crystal  symmetry  system  method  remark  result  experiment
Fe5Ni4Si4Sr  I4/mcm  double counting: fixed, bands: pbesol, kelvin: 600  PBEsol+DMFT at 600 K with a fixed double counting  -  relative DMFT spectral weight of the magnetic ions at the poorer gap edge (taken as 0 for no gap or a gap set by a wide band) 0.00 %  -
B3BaIr5  P-6m2  -  r2SCAN  -  mass per unit volume 13.94 g/cc; formation energy with respect to competing phases 100 meV per atom; cohesive energy per atom 6.56 eV per atom; electronic density of states at the Fermi level N(E_F) 0.46 per eV per atom  -
FePd6  C2/m  -  PBEsol+DMFT at 600 K with a fixed double counting, paramagnetic  -  charge gap of the paramagnetic DMFT solution 0.0 eV; highest DMFT-calculated instantaneous local moment along the quantization axis 3.23 μ_B; long-time local moment from DMFT 3.13 μ_B  -
iridium sesquioxide (Ir2O3)  Pm  -  r2SCAN  the magnetic order is undecided  net magnetic moment μ 0.01 μB per atom  -
O6TiV2  P2/c  -  r2SCAN+U  -  volume per atom 11.6 Å^3/atom  -
Cu3Ga4Mn9  P4/mmm  -  r2SCAN  -  formation energy from the elements -0.14 eV per atom  -
AsBaNSn2  Pna2_1  -  r2SCAN  -  net magnetic moment μ 0.00 μB per atom  -
O5PtSe  P2_1/c  -  r2SCAN+rVV10  -  formation energy from the elements -0.49 eV per atom  -
B8Cr3Ti  R3m  -  r2SCAN  -  magnetic moment enhancement for a volume increase of 1% 6.65 %  -
AlB3C3  Pnma  compare: mixture  BEEF-vdW against the same mixture relaxed again  -  ΔE vs. competing-phase mixture (BEEF-vdW) 80 meV per atom  -
Cs2Ni3Te4  Ibam  -  r2SCAN+rVV10  -  mass per unit volume 5.95 g/cc; formation energy with respect to competing phases 72 meV per atom; cohesive energy per atom 3.43 eV per atom; electronic density of states at the Fermi level N(E_F) 0.53 per eV per atom  -
H4Hf3O4  P2/c  -  r2SCAN  -  formation energy from the elements -2.21 eV per atom  -
CuTi2SbO6  P31m  -  r2SCAN+rVV10  -  net magnetic moment μ 0.00 μB per atom  -
MoPtS4  P312  -  r2SCAN+rVV10  -  formation energy from the elements -0.69 eV per atom  -
Ni3Pt4  R3  -  r2SCAN  -  bulk elastic modulus 217 GPa  -
Ba3La2Sb4  P6_3/mcm  -  r2SCAN  -  calculated band gap 0.00 eV  -
CoNSr  Cmcm  -  r2SCAN  -  volume per atom 18.7 Å^3/atom  -
AlO6SrTiY  P2_1  -  r2SCAN  -  formation energy with respect to competing phases 33 meV per atom  -
HgNa2O2  I4/mmm  -  HSE06  -  calculated minimum direct band gap 3.04 eV  -
Se7Sn3  P-3m1  -  r2SCAN+rVV10  -  formation energy from the elements -0.38 eV per atom  -
niobium monophosphide (NbP)  P6_3/mmc  -  r2SCAN+rVV10  -  mass per unit volume 6.40 g/cc; cohesive energy per atom 5.91 eV per atom; electronic density of states at the Fermi level N(E_F) 0.633 per eV per atom  NbP (tetragonal, I41md): density = 6.5 g/cm³ (298 K)
BeCo2Ti  Fm-3m  (100) facet, NM calculation  r2SCAN  -  specific surface energy 3.24 J m-2  -
Na2TeI6  P21/c  -  HSE06  -  calculated minimum direct band gap 2.49 eV; calculated fundamental gap including spin–orbit effects 1.94 eV  -
Cu3MoO3  C2/m  NM calculation  r2SCAN  -  mass per unit volume 6.27 g/cc; cohesive energy per atom 4.84 eV per atom; electronic density of states at the Fermi level N(E_F) 0.173 per eV per atom  -